First-principles data

Calculations on the reaction GeH2(g) + Cl* → GeH2Cl* (insertion in a surface bond) at a surface Si atom that is rebonded to a step on Cl-covered Si(001)-2×1 with rebonded SB steps (4.73 nm² cell) with rev-vdW-DF2//r2SCAN+rVV10 (remark: not checked against measurements) yield an energy barrier measured from the adsorbed state of 1.15 eV, a relative energy of the transition state (zero = separated reactants) of 0.00 eV and an activation energy of the reverse reaction of 1.73 eV.
Calculations on the etch step (*O)3Si(OH) + H2O(g) → (*O)2Si(OH)2 + *OH (H2O breaking the Si-O back bond) on amorphous SiO$_{2}$ with 1.4 × 10¹⁴ free OH groups/cm² (initial d(Si-O) = 1.62, 1.64, 1.64, 1.66 Å at the reacting Si, 1.66 Å bond broken, cell area 1.45 nm²) with HSE06-D3(BJ)//r2SCAN+rVV10 (remark: r2SCAN+rVV10 missed its lab check on barriers; a higher saddle may lie on the way; one patch of a glass that a learned potential made; one site of one small amorphous model; other bonds change too; the surface is metastable, as it has a lower form) yield an activation energy E$_{a}$ with respect to the adsorbed reactant state of 1.15 eV, a transition state energy E$_{TS}$ referenced to the free reactants of 0.10 eV, a reverse barrier height of 2.02 eV and a largest energy rise from any state to a later one on the reaction profile (overall barrier) of 1.15 eV.